{"formula": "Br₅Cs₃Zn", "sg": "I4/mcm", "xc": "r²SCAN+rVV10", "rms thermal displacement of Cs atoms parallel to c at 298 K [Å]": 0.179, "√⟨u_⊥c²⟩ of Cs at 298 K [Å]": 0.170, "rms thermal displacement of Zn atoms parallel to c at 298 K [Å]": 0.141, "√⟨u_⊥c²⟩ of Zn at 298 K [Å]": 0.164, "rms thermal displacement of Br atoms parallel to c at 298 K [Å]": 0.177, "√⟨u_⊥c²⟩ of Br at 298 K [Å]": 0.183}
{"formula": "As₃OSr₃Ta", "sg": "Pnma", "case": "calculated at 600 K", "xc": "r²SCAN+rVV10", "lattice thermal conductivity [W m⁻¹ K⁻¹]": 1.8, "phonon thermal conductivity of the isotopically pure crystal [W m⁻¹ K⁻¹]": 1.8, "lattice thermal conductivity at a grain size of 100 nm [W m⁻¹ K⁻¹]": 1.3, "lattice thermal diffusivity [mm²/s]": 1.2, "heat capacity at constant volume (Cv) [MJ/(m³ K)]": 1.47, "heat-capacity-weighted anharmonic phonon linewidth as a percentage of frequency": 2.9}